w-AlN, Ca$_{\mathrm{Al}}$–Ti$_{\mathrm{Al}}$ pair, charge +1, spin 1/2, about C1 symmetry, nucleus: Al with 4 N at 1.85 to 1.90 Å, 1.9 Å from the atom with the most spin, the lower in isotropic coupling's size of 2 such | r²SCAN on HSE06 geometries (remark: the isotropic part lacks core polarization) | isotropic hyperfine parameter a for ²⁷Al: -25.5 MHz | b(²⁷Al) = (A$_{∥}$ − A$_{iso}$)/2: 0.52 MHz